Computed values

With HSE06 hybrid DFT, we obtain for a (100)-oriented InPd7Sb2 surface in #139 (8.0 Å thick layer) a density of states within about 0.2 eV of the Fermi level of 0.337 states/eV per atom. With rev-vdW-DF2, we obtain for the (100) surface of YTiNbIr2 in I-4m2 (6.5 Å film) a density of states within about 0.2 eV of the Fermi level of 1.090 states/eV per atom.